CoNi$_{3}$Cu$_{10}$ (C2) by HSE06 (remark: doubtful: it includes the strain energy of another functional's geometry) => energy of mixing from Co2Cu5 and Ni2Cu5 in the Immm structure -22.08 meV/atom